crystal	space group	system	functional	remark	result
amorphous In-Zn-O with In:Zn = 2:1	-	In atom (neighbours O at 2.01, 2.10, 2.11 and 2.15 Å; nearest metal In at 3.33 Å; 2.13 Å from the defect) at an O vacancy (charge +2; the missing O was bonded to 3 In; nearest metals In at 2.1 Å, In at 2.6 Å, In at 3.4 Å, In at 3.5 Å and In at 3.5 Å)	LAK ΔSCF on r²SCAN geometries	not checked against measurements; a learned potential made the glass; without the cell's charged background, about 0.2 eV higher per unit of positive charge	core-level In 3d binding-energy shift (relative to its element's mean in the defect-free film) 0.35 eV
bare Cu(111)	-	reaction CH3S* + H2 → MeSH + H* at a full inhibitor layer of methanethiol (bound by MeSH → CH3S* + ½ H2; 6.1 per nm²), 1.48 nm² cell	r²SCAN+rVV10	this method missed its lab check on layers' densities and losses; a higher saddle may lie on the way	activation barrier (from the adsorbed state) 1.00 eV; transition-state energy (relative to the separated reactants) 0.95 eV
sapphire (aluminum oxide)	-	carbon atom occupying an oxygen lattice site (CO), charge +3, spin 1/2, about C1 symmetry, nucleus: O with 1 C at 1.43 Å and 3 Al at 1.95 to 2.07 Å, 1.43 Å from the atom with the most spin	r²SCAN on HSE06 geometries	in a test radical the isotropic part was over 25% off the all-electron value	isotropic ¹⁷O hyperfine coupling a -15.4 MHz; axial ¹⁷O hyperfine coupling b (A∥ = a + 2b) -12.3 MHz
amorphous oxide with a metal composition of In:Ga:Zn = 1:3:2	-	O atom (bonded to 2 Ga and 2 Zn; 2.97 Å from the defect) at an O vacancy holding two H (charge 0; as two H on metals; the missing O was bonded to 1 In, 1 Ga and 2 Zn; nearest metals Zn at 1.7 Å, Ga at 1.9 Å, Zn at 2.3 Å, In at 2.4 Å and Zn at 3.5 Å)	DFT (r2SCAN)	such values missed their lab check; a learned potential made the glass	quadrupole coupling C_Q of ¹⁷O -2.53 MHz; field-gradient asymmetry η 0.75
HfO2	Pca21	interstitial K	DD-RSH-CAM	the carriers may be the host's own; a lower state may be missing; this method missed its lab check on levels	zero phonon line (hole capture at charge 0) 5.55 eV; relaxation energy (hole capture at charge 0) 1.36 eV; mean phonon energy (hole capture at charge 0) 58 meV; lower bound on the Huang Rhys factor (hole capture at charge 0) 23.3; classical barrier to nonradiative capture (hole capture at charge 0) 3.22 eV; emission peak if radiative (hole capture at charge 0) 4.19 eV
CCCHCHCC(ads) → CHCHCC(ads) + C2(ads) on Mo(111)	-	-	rev-vdW-DF2	this method missed its lab check	activation barrier from the adsorbed reactant 1.27 eV
Si4O5N2/Si(001)	-	Si dangling bond (backed by three Si, a centre of the Pb family) near the interface, interface 1, 0.9 Å on the Si side, Fermi level at the Si valence-band top, referenced to H2 molecules	hybrid DFT (HSE06)	one site in one model; not checked against measurements	formation energy from the H-passivated site (charge +1) 1.09 eV; formation energy from the H-passivated site (charge 0) 0.93 eV; formation energy from the H-passivated site (charge -1) 2.01 eV
Si2H6 adsorbed on silicon (100)-(2×1) terminated with one Cl per dimer atom	-	0.85 intact molecules per nm²	RPBE-D3//r²SCAN+rVV10	not checked against measurements; at best metastable, as a reacted form is lower in r2SCAN+rVV10	adsorption energy (negative if bound) -0.22 eV
wurtzite zinc(II) oxide	-	oxygen self-interstitial (O_i), charge 0, atom: Zn with 4 O at 1.93 to 1.97 Å, 1.9 Å from the defect	HSE06 ΔSCF on r²SCAN geometries	such values missed their lab check, which had only other elements	core-level Zn 2p binding-energy shift (relative to the perfect crystal) 0.04 eV
Mg/Nb co-doped rocksalt GaN with 25% Mg and 12.5% Nb on the cation sites	-	zero external stress, random alloy modelled by one Ga30Mg12Nb6N48 SQS	DFT (LDA)	not checked against measurements	lattice constant a 4.247 Å
bixbyite In2O3	Ia-3	interstitial H next to interstitial O, charge -1, C3 symmetry	DFT (r2SCAN)	-	distance H···O (to the nearest acceptor that the defect's H faces) 2.345 Å; bond length O-H (at the defect) 0.966 Å; net spin moment 0 μB
monoclinic P21/c HfO2 with 3.12% cation-site Mg doping and 1.56% of O sites vacant for charge compensation	-	on a (001) polar-phase template at 0% epitaxial strain, in its own energetically favored orientation, one Hf31MgO63 quasirandom configuration	r²SCAN+rVV10	-	density 10.029 g/cm³; effective polar phonon frequency 347 cm-1
gaseous Co(SiH3)Cl	-	-	ωB97X-D3(BJ)	-	dipole moment 1.16 D
SiC (4H polytype, (0001) surface, each top Si singly F-terminated)	-	etch step (*C)3SiF + H(g) → (*C)2SiHF + *C• (H• breaking the Si-C back bond, from the Si side), A_cell = 0.98 nm²	r²SCAN+rVV10	on the hexagonally stacked one of this polytype's two terraces	Si-H distance at the transition state (a bond that the reaction forms) 1.58 Å; Si-C distance at the transition state (a bond that the reaction breaks) 2.17 Å
SiCl adlayer on the Rh(211) surface	-	slab cell with a surface area of 1.07 nm²	rev-vdW-DF2	the surface itself rearranges; a forced packing, past saturation	mean formation energy per adsorbate (12.2 per nm², against SiH4(g), HCl(g) and H2(g)) -2.26 eV
free-standing (001) slab of polar orthorhombic (Pca21) Hf0.5Zr0.5O2 with 12 cation layers	-	P_s along c, interleaved Hf and Zr atomic layers, each surface carrying 2 H2O and the positive one donating 1 H⁺ to the negative one, counts per 26 Å² cell	one-shot HSE06 on r²SCAN+rVV10 orbitals and geometries	not checked against measurements; rough, as the bare film leaves this phase	energy change from the bare film (per cell, taking up H2O, negative if favorable) -5.237 eV
gaseous Rh(NH2)(chd)	-	name: amido(1,3-cyclohexadiene)rhodium	ωB97X-D3(BJ)	-	Hirshfeld charge on the Rh atom 0.31 e; Hirshfeld charge on the amido ligand -0.22 e; Hirshfeld charge on the 1,3-cyclohexadiene ligand -0.09 e
intermediate in the gas-phase formation of BHBr2 and BH2Br from BBr3 and BH3 via ligand exchange	-	singlet spin state, old bonds retained alongside the new	PBE0-D3(BJ)//ωB97X-D3(BJ)	not checked against measurements	enthalpy at 298 K relative to the separated reactants -70.5 kJ/mol
zincblende indium(III) phosphide	F-43m, No. 216	magnesium atom occupying an indium lattice site (MgIn), -1 charge state, 1 × 10²⁰ defects per cm³, at 300 K within the relaxation time approximation, excluding scattering by free carriers	PBEsol (partly with r²SCAN force constants) + T-matrix and Boltzmann transport	the same calculation in r2SCAN missed its lab check on dopants that give free carriers; the defect's scattering is probably a little low; the change in the bonds probably reaches beyond the atoms calculated	phonon frequency (below which 50% of the heat is carried) 1.2 THz; phonon mean free path (below which 50% of the heat is carried) 460 nm
Ag	Fm-3m	Pd migration by the vacancy mechanism, path: the lowest for long-range travel, on Ag's site, paired with a vacancy of Ag	DFT (PBEsol)	a rival form or path lies close; this method missed its lab check	lowest principal value of the saddle's elastic dipole less the ground state's orientation average (positive if it expands the crystal) -0.2 eV; middle principal value of the saddle's elastic dipole less the ground state's orientation average (positive if it expands the crystal) 0.2 eV; highest principal value of the saddle's elastic dipole less the ground state's orientation average (positive if it expands the crystal) 6.3 eV
amorphous InGaZnO4	-	In atom (neighbours O at 2.12, 2.12, 2.13, 2.14 and 2.22 Å; nearest metal Zn at 3.12 Å; 5.06 Å from the defect) at an O vacancy holding one H (charge 0; as H on metal; the missing O was bonded to 2 In, 1 Ga and 1 Zn; nearest metals In at 1.9 Å, In at 2.1 Å, Zn at 2.2 Å, Ga at 3.3 Å and Ga at 3.4 Å)	DFT (r2SCAN)	not checked against measurements; a learned potential made the glass; it may ionize in a larger cell; this method's Ga and In couplings were 30 to 70% too small in two measured radicals; the isotropic part lacks core polarization; this form is never the stable one in HSE06	isotropic ¹¹⁵In hyperfine coupling 118 MHz; principal ¹¹⁵In hyperfine value (smallest in size) 117 MHz; principal ¹¹⁵In hyperfine value (middle in size) 117 MHz; principal ¹¹⁵In hyperfine value (largest in size) 118 MHz
a 4-atom Ag cluster on α-cristobalite SiO2(101) with 4.9 F per nm²	-	unreacted with the surface	DFT (PBEsol)	the same calculation in r2SCAN+rVV10 missed its lab check	energy of the heaped or upright form less the flat-lying form -0.01 eV
the gas-phase reaction HfCp2Cl2 + SiH(OSiH3)3 → Hf(Si(OSiH3)3)CpCl2 + CpH	-	second reactant: a molecular model of a hydride; surface modeled: silica	PW6B95-D3(BJ)//ωB97X-D3(BJ)	not checked against measurements	reaction enthalpy at 298 K 181.3 kJ/mol
non-crystalline Si3N4 with 4.3 surface NH2 and 4.3 surface NH per square nanometer	-	reaction C5H9O2* + H2O → tBuCOOH + OH* at a full inhibitor layer of pivalic acid (bound by tBuCOOH + NH2* → C5H9O2* + NH3; 3.4 per nm²), 10 Pa gas pressure, 1.16 nm² cell	transition-state theory on rev-vdW-DF2//r²SCAN+rVV10	r2SCAN+rVV10 missed its lab check on layers' densities and losses; a higher saddle may lie on the way; its edge-sharing tetrahedra may be unusually reactive; one patch of a glass that a learned potential made; the loss may only thin the layer; the slab has a lower form	log10 of the net rate per site in s⁻¹, ignoring competing reactions (150 °C) -8.0; log10 of the net rate per site in s⁻¹, ignoring competing reactions (250 °C) -6.6; log10 of the net rate per site in s⁻¹, ignoring competing reactions (350 °C) -5.6; log10 of the net rate per site in s⁻¹, ignoring competing reactions (450 °C) -4.8